First-principles data

Ag₂HgSiS₄ (I4̄2m); DFT-r2SCAN; bulk modulus 63 GPa